First-principles data

Within r2SCAN+rVV10, a V_Se^{×} center in orthorhombic MgHg2Se3 in Imm2 (Se-rich) is found to have a defect formation energy of 1.90 eV. hexagonal Ta5Ge3B in P6_3/mcm was studied in LDA, where its rigidity modulus equals 130 GPa and its Young's modulus equals 329 GPa. monoclinic Zr2TaTe6 in C2/m was studied in r2SCAN+rVV10, where its mass density equals 7.01 g/cm³, its decomposition energy (negative if stable) equals 30 meV atom⁻¹, its cohesive energy equals 4.70 eV/atom and its N(E_F) equals 0.40 per eV per atom. cubic CuIn5O8 in F-43m was studied in r2SCAN+rVV10, where its mass density equals 6.88 g/cm³, its decomposition energy (negative if stable) equals 116 meV atom⁻¹, its cohesive energy equals 4.51 eV/atom and its N(E_F) equals 0.30 per eV per atom. Within the study of a defect (r2SCAN, against HSE06's band edges), a Cr_Si center in silicon (Si) is found to have an E_form (mid-gap Fermi level, growth conditions favoring the defect) of 3.16 eV. Within r²SCAN, ZnSnSbP in Cc is found to have a minimum site-exchange energy of two unlike atoms of 0.61 eV. Within r²SCAN, triclinic Ba3SrSb2O9 in P-1 is found to have a formation energy of -2.54 eV/atom. Within r²SCAN, the (130) surface of Ti3SiN in Cmcm is found to have a specific surface energy of 1.88 J/m^2. Within r²SCAN, monoclinic Pd8As2P in C2/m is found to have a formation energy of -0.40 eV/atom. Within r²SCAN, cubic Ba2SrUO6 in Fm-3m is found to have a formation energy of -3.27 eV/atom. In the lab, Ba2SrUO6 (perovskite type) shows a formation enthalpy of -3257.3 kJ/mol (298.15 K, solution calorimetry). Within r2SCAN+U (on a learned potential's structures, which DFT didn't relax again where its forces were small, with any size correction from that potential's own relaxations), cubic ErCrF6 in Fm-3m is found to have a F vacancy migration barrier along the lowest-energy path of 0.771 eV. Interstitial Cl in rock-salt InP in Fm-3m was studied in r²SCAN (remark: with one P atom pushed out of its site), where its partial atomic volume of a single added Cl atom equals 42.2 Å3. A (2 1 -1) slab of monoclinic Sc2O2(TeO3) in P2_1/c was studied in r²SCAN, where its specific surface energy equals 0.80 J/m^2. Within HSE06+D3, tetragonal BaAg2GeS4 in I-42m is found to have a calculated E_g (direct) of 2.02 eV, a calculated band gap including spin-orbit coupling of 1.67 eV, a mass density of 5.10 g/cm³ and a decomposition energy (negative if stable) of -49 meV atom⁻¹. Experimentally, BaAg2GeS4 (I-42m) has a band gap of 2.12 eV (tetragonal) and a density of 4.898 g/cm³ (tetragonal, calculated from X-ray cell). Within r²SCAN, a (1 0 1)-oriented tetragonal Be15Sn16CP32 surface in P-4 is found to have a specific surface energy of 0.85 J/m^2. Within r²SCAN, a Se_i center in tetragonal ZrNi2Si2 in I4/mmm (remark: sensitive to the k-mesh) is found to have a binding energy of a single interstitial Se atom of -4.84 eV.